Computed values

tetragonal AgAl2CuTe4 in I-42m was studied in DFT (r2SCAN), where its elastic constant C33 equals 70.45 GPa, its elastic constant C44 equals 28.08 GPa, its Poisson's ratio (Voigt–Reuss–Hill average) equals 0.321, its longitudinal acoustic velocity (polycrystalline average) equals 3.922 km s⁻¹, its transverse elastic wave velocity in the polycrystal equals 2.016 km s⁻¹ and its θD from the mean sound velocity equals 218.9 K.
Within DFT (r2SCAN), tetragonal ordered Hf0.5Zr0.5Si0.5Ge0.5O4 in I-4m2 is found to have an elastic constant C33 of 474.7 GPa, an elastic constant C44 of 101.0 GPa, a ΔH_mix relative to Hf2SiGeO8 (I-4m2) and Zr2SiGeO8 (I-4m2) of 1.116 meV/atom, a Poisson's ratio (Voigt–Reuss–Hill average) of 0.303, a longitudinal acoustic velocity (polycrystalline average) of 7.683 km s⁻¹ and a transverse elastic wave velocity in the polycrystal of 4.081 km s⁻¹.
Within hybrid DFT (HSE06), Ta2Ir2Au in P4/mbm is found to have an elastic constant C33 of 431.7 GPa, an elastic constant C44 of 97.87 GPa and a Poisson's ratio (Voigt–Reuss–Hill average) of 0.347.
tetragonal KO4Rb2Tc in I-4 was studied in DFT (PBEsol), where its elastic constant C33 equals 27.35 GPa, its elastic constant C44 equals 10.32 GPa, its Poisson's ratio (Voigt–Reuss–Hill average) equals 0.333, its longitudinal acoustic velocity (polycrystalline average) equals 3.462 km s⁻¹, its transverse elastic wave velocity in the polycrystal equals 1.731 km s⁻¹ and its θD from the mean sound velocity equals 213.4 K.
Within hybrid DFT (HSE06), tetragonal Co2Si2Zr in I4/mmm is found to have an elastic constant C33 of 373.8 GPa, an elastic constant C44 of 138.1 GPa, a Poisson's ratio (Voigt–Reuss–Hill average) of 0.229, a longitudinal acoustic velocity (polycrystalline average) of 7.607 km s⁻¹, a transverse elastic wave velocity in the polycrystal of 4.512 km s⁻¹ and a θD from the mean sound velocity of 631.0 K.
Within DFT (PBEsol), hexagonal Al3Ge2La3Rh in P-62m is found to have an elastic constant C33 of 163.3 GPa, an elastic constant C44 of 76.20 GPa, a Poisson's ratio (Voigt–Reuss–Hill average) of 0.253, a longitudinal acoustic velocity (polycrystalline average) of 4.852 km s⁻¹, a transverse elastic wave velocity in the polycrystal of 2.792 km s⁻¹ and a θD from the mean sound velocity of 330.7 K.
Within hybrid DFT (HSE06), hexagonal Bi2FeHf3Zr3 in P-62m is found to have an elastic constant C33 of 187.9 GPa, an elastic constant C44 of 91.58 GPa and a Poisson's ratio (Voigt–Reuss–Hill average) of 0.260.
Within DFT (PBEsol), tetragonal NV8 in P42/mnm is found to have an elastic constant C33 of 354.4 GPa, an elastic constant C44 of 57.68 GPa, a Poisson's ratio (Voigt–Reuss–Hill average) of 0.353, a longitudinal acoustic velocity (polycrystalline average) of 6.983 km s⁻¹, a transverse elastic wave velocity in the polycrystal of 3.327 km s⁻¹ and a θD from the mean sound velocity of 485.0 K.
Within hybrid DFT (HSE06), tetragonal ordered TiIn0.5Al0.5 in P4/mmm is found to have an elastic constant C33 of 190.1 GPa, an elastic constant C44 of 97.01 GPa, a Poisson's ratio (Voigt–Reuss–Hill average) of 0.229, a longitudinal acoustic velocity (polycrystalline average) of 6.175 km s⁻¹, a transverse elastic wave velocity in the polycrystal of 3.661 km s⁻¹ and a θD from the mean sound velocity of 465.8 K.
BaMg6Al2 in P4/mmm was studied in hybrid DFT (HSE06), where its elastic constant C33 equals 51.24 GPa, its elastic constant C44 equals 37.19 GPa and its Poisson's ratio (Voigt–Reuss–Hill average) equals 0.208.
Within DFT (r2SCAN), trigonal Mn4NbTi in P-3m1 (remark: doubtful: the cells may be in different spin or electronic states, so their differences needn't come from the stated change) is found to have an elastic constant C33 of 375.1 GPa and an elastic constant C44 of 51.62 GPa.
Within DFT (PBEsol), tetragonal Ag2Nb3 in I4/mmm is found to have an elastic constant C33 of 233.4 GPa, an elastic constant C44 of 65.69 GPa, a Poisson's ratio (Voigt–Reuss–Hill average) of 0.328, a longitudinal acoustic velocity (polycrystalline average) of 5.096 km s⁻¹, a transverse elastic wave velocity in the polycrystal of 2.577 km s⁻¹ and a θD from the mean sound velocity of 333.1 K.
Within DFT (PBEsol), rhombohedral AlNaO6Sn2 in R3 is found to have an elastic constant C33 of 253.1 GPa, an elastic constant C44 of 85.10 GPa, a max. Γ phonon freq. (computed cell) of 712.7 1/cm, a Poisson's ratio (Voigt–Reuss–Hill average) of 0.269, a longitudinal acoustic velocity (polycrystalline average) of 6.861 km s⁻¹ and a transverse elastic wave velocity in the polycrystal of 3.858 km s⁻¹.
tetragonal Mo3Ta5 in P4/mmm was studied in DFT (PBEsol), where its elastic constant C33 equals 360.9 GPa, its elastic constant C44 equals 43.94 GPa, its Poisson's ratio (Voigt–Reuss–Hill average) equals 0.372, its longitudinal acoustic velocity (polycrystalline average) equals 4.651 km s⁻¹, its transverse elastic wave velocity in the polycrystal equals 2.098 km s⁻¹ and its θD from the mean sound velocity equals 276.1 K.
Within DFT (PBEsol), IrAl2 in P-62m is found to have an elastic constant C33 of 277.1 GPa, an elastic constant C44 of 68.71 GPa, a Poisson's ratio (Voigt–Reuss–Hill average) of 0.308, a longitudinal acoustic velocity (polycrystalline average) of 5.542 km s⁻¹, a transverse elastic wave velocity in the polycrystal of 2.916 km s⁻¹ and a θD from the mean sound velocity of 399.1 K.
Pd4In3Al in P4/mmm was studied in DFT (PBEsol), where its elastic constant C33 equals 168.9 GPa, its elastic constant C44 equals 64.05 GPa, its Poisson's ratio (Voigt–Reuss–Hill average) equals 0.366, its longitudinal acoustic velocity (polycrystalline average) equals 4.452 km s⁻¹, its transverse elastic wave velocity in the polycrystal equals 2.044 km s⁻¹ and its θD from the mean sound velocity equals 270.1 K.
Within DFT (PBEsol), tetragonal AsCaNNi in P4/nmm is found to have an elastic constant C33 of 232.3 GPa, an elastic constant C44 of 66.50 GPa, a Poisson's ratio (Voigt–Reuss–Hill average) of 0.300, a longitudinal acoustic velocity (polycrystalline average) of 5.796 km s⁻¹, a transverse elastic wave velocity in the polycrystal of 3.098 km s⁻¹ and a θD from the mean sound velocity of 422.3 K.
Within DFT (PBEsol), rhombohedral C7Ta3Ti2V2 in R-3m is found to have an elastic constant C33 of 566.2 GPa, an elastic constant C44 of 247.1 GPa and a Poisson's ratio (Voigt–Reuss–Hill average) of 0.209.
KCrSeTe in R3m was studied in DFT (PBEsol), where its elastic constant C33 equals 67.21 GPa, its elastic constant C44 equals 23.64 GPa, its largest local spin magnetic moment μ_spin equals 3.034 μ_B, its Poisson's ratio (Voigt–Reuss–Hill average) equals 0.256, its longitudinal acoustic velocity (polycrystalline average) equals 3.927 km s⁻¹ and its transverse elastic wave velocity in the polycrystal equals 2.248 km s⁻¹.
Within DFT (PBEsol), TiMoN in P4/nmm is found to have an elastic constant C33 of 473.4 GPa, an elastic constant C44 of 99.08 GPa, a Poisson's ratio (Voigt–Reuss–Hill average) of 0.295, a longitudinal acoustic velocity (polycrystalline average) of 7.584 km s⁻¹, a transverse elastic wave velocity in the polycrystal of 4.086 km s⁻¹ and a θD from the mean sound velocity of 600.3 K.
trigonal ordered Ta0.5Nb0.5N in P3m1 was studied in DFT (PBEsol), where its elastic constant C33 equals 673.3 GPa, its elastic constant C44 equals 220.1 GPa and its Poisson's ratio (Voigt–Reuss–Hill average) equals 0.241.
Within DFT (PBEsol), trigonal As2C2Nb3Ti in P3m1 is found to have an elastic constant C33 of 362.2 GPa, an elastic constant C44 of 184.7 GPa, a Poisson's ratio (Voigt–Reuss–Hill average) of 0.235, a longitudinal acoustic velocity (polycrystalline average) of 7.245 km s⁻¹, a transverse elastic wave velocity in the polycrystal of 4.266 km s⁻¹ and a θD from the mean sound velocity of 587.8 K.
Within DFT (PBEsol), YZnSbO in P4/nmm is found to have an elastic constant C33 of 104.4 GPa, an elastic constant C44 of 10.46 GPa and a Poisson's ratio (Voigt–Reuss–Hill average) of 0.344.
tetragonal Fe2MoV5 in I4/mmm was studied in DFT (PBEsol), where its elastic constant C33 equals 433.4 GPa, its elastic constant C44 equals 76.39 GPa and its Poisson's ratio (Voigt–Reuss–Hill average) equals 0.315.